DFT results

monoclinic V$_3$ZrSi$_4$ in #6 | optB86b-vdW | D(E) averaged from about 0.2 eV below to about 0.2 eV above E$_F$: 0.803 states/eV per atom